Simulation summary

## ZnBeTe2 (space group Pna21)
r2SCAN results
heat of formation: -0.51 eV/atom